{"compound": "bare Ru(0001) surface", "system": "C atom (bonded to 2 H, C and Si) of intact adsorbed Si(nPr)Cl3, surface coverage 0.99 nm⁻²", "method": "RPBE ΔSCF on r2SCAN+rVV10 geometries", "remark": "its lab check passed, but had no case like this; at best metastable, as a reacted form is lower", "binding energy Eb of the carbon 1s level with respect to the Fermi energy after calibration to one experimental line [eV]": 284.57}
{"compound": "bare monoclinic HfO2(-111)", "system": "C atom (bonded to 3 H and C) of intact adsorbed EtSH, coverage 0.76 per nm²", "method": "PBEsol ΔSCF on r2SCAN+rVV10 geometries", "remark": "its lab check passed, but had no case like this; at best metastable, as a reacted form is lower", "C 1s XPS binding energy referred to the vacuum level of the surface before adsorption and calibrated to a single measured peak [eV]": 290.18}
{"compound": "amorphous SiO2 surface with F at an areal density of 4.1 atoms/nm²", "system": "C atom (in C4H8O; bonded to 3 H and C) of reacted butanal (inserted into a surface Si-O bond), surface coverage 0.69 nm⁻²", "method": "r2SCAN ΔSCF on r2SCAN+rVV10 geometries", "remark": "its lab check passed, but had no case like this; one small patch, and a learned potential made the glass; the surface is metastable, as it has a lower form; other products may be lower", "C 1s XPS binding energy referred to the vacuum level of the surface before adsorption and calibrated to a single measured peak [eV]": 290.53}
{"compound": "bare Mo(110) surface", "system": "C atom (in C2H5Zn; bonded to 2 H, C and Zn) of the adsorbed product of the step ZnEt2 → ZnEt* + Et*, surface coverage 0.89 nm⁻²", "method": "PBEsol ΔSCF on r2SCAN+rVV10 geometries", "remark": "its lab check passed, but had no case like this; the product may have lower forms; a charge-transfer final state, so the main line may lie higher", "binding energy Eb of the carbon 1s level with respect to the Fermi energy after calibration to one experimental line [eV]": 283.31}
{"compound": "clean (100) surface of silicon with p(2×2) ordering of buckled dimers", "system": "C atom (bonded to 2 H, and to 2 Si of the surface) of intact adsorbed CH2, surface coverage 0.85 nm⁻²", "method": "r2SCAN ΔSCF on r2SCAN+rVV10 geometries", "C 1s XPS binding energy referred to the vacuum level of the surface before adsorption and calibrated to a single measured peak [eV]": 288.60}